Calculated properties

CoRhNi2Cu2 (space group Pmm2), 2 + 2 superlattice; DFT (PBEsol); average distance from Rh to its 12 nearest neighbors: 2.556 Å